| Crystal | Symmetry | Case | Functional | Remark | Result |
|---|---|---|---|---|---|
| CsRbHf4Zr4N10 | Pmma | - | r2SCAN+rVV10 | - | shear modulus μ 100 GPa; modulus of elasticity 251 GPa |
| (210)-oriented BeZn3Te4 surface | No. 31 | - | r2SCAN+rVV10 | - | surface energy σ 0.42 J m⁻² |
| CuCa2Si3 | No. 191 | - | r²SCAN | - | atomic volume 20.2 A^3/atom |
| Ca3O5C | No. 62 | - | r²SCAN | - | shear modulus μ 69 GPa; modulus of elasticity 171 GPa |
| Cs3SiF7 | No. 127 | face: (0 0 1) | r2SCAN+rVV10 | - | area-averaged γ of the equilibrium crystal shape (ECS) 0.34 J m⁻²; fraction of the Wulff shape covered by the predominant {hkl} family 40 %; flatness of the minimum-surface-energy crystal shape 1; elongation ratio of the Wulff shape 1.55; sphericity of the equilibrium crystal shape 0.91; E_f of a 5 nm nanoparticle -3.338 eV per atom |
| AlLuO3 | No. 161 | - | G0W0 with spin-orbit coupling | - | theoretical band gap Eg 7.89 eV |
| BaSi4O9 | No. 40 | carriers: electrons | HSE06 with spin-orbit coupling where it matters, over all directions | - | CBM effective mass 0.50 m0 |
| (111)-oriented Zr5Ca3O13 surface | No. 2 | - | r²SCAN | - | surface energy σ 1.15 J m⁻² |
| Ir18CuO40 | No. 25 | - | r²SCAN | the magnetic order is undecided | largest site-resolved magnetic moment 0.67 μB; saturation magnetic polarisation Js 0.03 T; magnitude of the spin polarization at the Fermi level 4 %; FM stabilisation energy against the most favourable competing order 3 meV per magnetic atom |
| YPtSb | F-43m | (110) surface | r2SCAN+rVV10 | - | surface energy σ 1.45 J m⁻² |
| MoY2O5 | No. 12 | - | r²SCAN | - | crystallographic density Dx 5.55 g/cm³; decomposition energy (negative if stable) 23 meV atom⁻¹; cohesive energy Ec 6.74 eV per atom |
| CuSi2P3 | No. 36 | - | r²SCAN | - | crystallographic density Dx 3.30 g/cm³; decomposition energy (negative if stable) 9 meV atom⁻¹; cohesive energy Ec 4.17 eV per atom |
| Zr3Al6Y25N24 | No. 164 | - | r²SCAN | - | atomic volume 15.5 A^3/atom |
| Sn5Zn12Si7N24 | No. 1 | - | r²SCAN | - | crystallographic density Dx 5.74 g/cm³; decomposition energy (negative if stable) 23 meV atom⁻¹; cohesive energy Ec 4.36 eV per atom |
| NbZrSrBaO6 | No. 148 | gap: HSE06, wavelength: 589, thickness: 500 | an independent-particle absorption spectrum (r2SCAN, shifted to HSE06's gap) | - | theoretical blueshift of the optical absorption onset from the electronic band gap 0.29 eV; real refractive index (589 nm) 2.58; birefringence (λ = 589 nm) 1.029 |
| (010)-oriented FeLiSiO4 surface | No. 62 | - | r²SCAN | - | surface energy σ 0.93 J m⁻² |
| Ga11ZrO18 | Cm | - | r²SCAN | - | formation energy from the elements -2.16 eV per atom |
| AlInO3 | No. 161 | - | r²SCAN | - | atomic volume 10.2 A^3/atom |
| (001)-oriented Re3BeN6 surface | No. 36 | - | r²SCAN | - | surface energy σ 0.91 J m⁻² |
| (CH4)(S8) | No. 3 | - | r2SCAN+rVV10 | - | total magnetic moment per atom 0.00 Bohr magnetons per atom |
| Co4Ni16OsPt19 | I-4 | - | r²SCAN | - | largest site-resolved magnetic moment 2.25 μB; saturation magnetic polarisation Js 0.70 T; magnitude of the spin polarization at the Fermi level 53 %; FM stabilisation energy against the most favourable competing order 46 meV per magnetic atom |
| Ti4BaO6 | No. 123 | - | r2SCAN+U | - | largest site-resolved magnetic moment 0.67 μB; saturation magnetic polarisation Js 0.00 T; FM stabilisation energy against the most favourable competing order -31 meV per magnetic atom |
| ordered Sn0.75Ge0.25Te | No. 160 | - | HSE | - | theoretical minimum direct band gap 0.33 eV; theoretical SOC-corrected band gap 0.18 eV |
| Zn3MoN4 | I-42m | - | HSE | - | total magnetic moment per atom 0.00 Bohr magnetons per atom |
| Nb6ScMgLiO11 | No. 11 | - | HSE | - | theoretical minimum direct band gap 1.22 eV |
| Ga3Sr3Ge2SbO14 | No. 150 | - | r²SCAN | - | crystallographic density Dx 5.13 g/cm³; decomposition energy (negative if stable) -43 meV atom⁻¹; cohesive energy Ec 5.16 eV per atom |
| Sr16Sn7TeO32 | P2/m | - | r2SCANh | - | total magnetic moment per atom 0.00 Bohr magnetons per atom |
| YLa2 | No. 139 | spin-unpolarized | r2SCAN+rVV10 | - | theoretical band gap Eg 0.00 eV |
| (010)-oriented AlZr3Ge2Si3 surface | No. 43 | - | r²SCAN | - | work function Φ 3.37 eV |
| BTe | No. 12 | - | r²SCAN | - | total magnetic moment per atom 0.00 Bohr magnetons per atom |
| BiPbBaSbO6 | No. 4 | - | r²SCAN | - | crystallographic density Dx 8.08 g/cm³; cohesive energy Ec 4.48 eV per atom |
| LiKS | No. 129 | - | HSEsol | - | formation energy from the elements -1.36 eV per atom |